Computed values

cubic Ti6IrBi in Pm-3, No. 200 by PET-OMat-S (machine-learned potential) -> enthalpy of formation -0.3 eV per atom
orthorhombic Pt2CuGa in Cmmm, No. 65 by DFT (PBEsol) -> enthalpy of formation -0.5 eV per atom
orthorhombic BaAg2SiSe4 in I222, No. 23 by DFT (LDA) -> enthalpy of formation -0.8 eV per atom
SrYRu2Si2 in P4mm by BEEF-vdW -> enthalpy of formation -0.6 eV per atom
MgZn3O4 in I4/mmm by hybrid DFT (HSE06) (remark: doubtful: it includes the strain energy of another functional's geometry) -> enthalpy of formation -1.8 eV per atom
tetragonal Ta3TiW4 in P4/mmm, No. 123 by hybrid DFT (HSE06) -> enthalpy of formation 0.0 eV per atom
orthorhombic CdPb3S3Se in Pmmm, No. 47 by DFT (PBEsol) -> enthalpy of formation -0.5 eV per atom
Sc2NiAl in Pmm2 by DFT (r2SCAN) -> enthalpy of formation -0.4 eV per atom
rhombohedral MgCd4S2Te3 in R3m, No. 160 by MACE-MPA-0 (machine-learned potential) -> enthalpy of formation -0.6 eV per atom
orthorhombic Sr2Zn3 in Immm, No. 71 by DFT (r2SCAN) -> enthalpy of formation -0.2 eV per atom
Ni3Zn in P4/mmm by hybrid DFT (HSE06) -> enthalpy of formation -0.1 eV per atom
Pd2InGa in P4/mmm by optB88-vdW -> enthalpy of formation -0.5 eV per atom
monoclinic InGaI6 in C2, No. 5 by optB86b-vdW (remark: doubtful: it includes the strain energy of another functional's geometry) -> enthalpy of formation -0.8 eV per atom
orthorhombic Ga5PAs2Sb2 in Imm2, No. 44 by vdW-DF2 (remark: doubtful: it includes the strain energy of another functional's geometry) -> enthalpy of formation -0.2 eV per atom
orthorhombic Ag2SnSSe2 in Cmc2_1, No. 36 by PBEsol+D3(BJ) (remark: doubtful: it includes the strain energy of another functional's geometry) -> enthalpy of formation -0.1 eV per atom
monoclinic ScBiSe3 in P2_1/m, No. 11 by PET-OMAD-S+D3(BJ) (machine-learned potential) -> enthalpy of formation -1.0 eV per atom
rhombohedral AlF3 by DFT (LDA) -> enthalpy of formation -3.8 eV per atom; vs measured: formation enthalpy = -1510.4 kJ/mol (single crystal, 298.15 K, fluorine combustion calorimetry)
trigonal Hf3GeSn2 in P3m1, No. 156 by optB88-vdW -> enthalpy of formation 0.1 eV per atom
monoclinic Na2YScTe4 in P2/m, No. 10 by PBEsol+D3(BJ)-ATM -> enthalpy of formation -1.2 eV per atom
orthorhombic Zr2PdSi2 in Immm, No. 71 by r²SCAN+rVV10 -> enthalpy of formation -1.0 eV per atom
AgTe2 in C2/c by DFT (r2SCAN) -> enthalpy of formation 0.0 eV per atom
monoclinic Ge5S4Te in C2/m, No. 12 by DFT (r2SCAN) -> enthalpy of formation -0.1 eV per atom
hexagonal Ta4Cu3 in P6/mmm, No. 191 by hybrid DFT (HSE06) -> enthalpy of formation 0.1 eV per atom
tetragonal MgY2Al7 in P-4m2, No. 115 by DFT (r2SCAN) -> enthalpy of formation -0.3 eV per atom
trigonal TiTaNb2C2 in P3m1, No. 156 by PET-OMAD-S (machine-learned potential) -> enthalpy of formation -0.6 eV per atom
tetragonal Zn5AgSi in P4/mmm, No. 123 by PET-OMat-S (machine-learned potential) -> enthalpy of formation 0.1 eV per atom
tetragonal MnIr2Ga in P4/mmm, No. 123 by DFT (r2SCAN) -> enthalpy of formation -0.5 eV per atom
monoclinic In3AlP2As2 in C2, No. 5 by DFT (r2SCAN) -> enthalpy of formation -0.5 eV per atom
hexagonal La3ZnAl3Si2 in P-62m, No. 189 by DFT (r2SCAN) -> enthalpy of formation -0.6 eV per atom
tetragonal ReAg8 in I4/mmm, No. 139 by AM05 (remark: doubtful: it includes the strain energy of another functional's geometry) -> enthalpy of formation 0.4 eV per atom
ZnIn4Sb4S in R3m by DFT (r2SCAN) -> enthalpy of formation -0.3 eV per atom
Sc3NiAl5 in P-62m by SCAN -> enthalpy of formation -0.6 eV per atom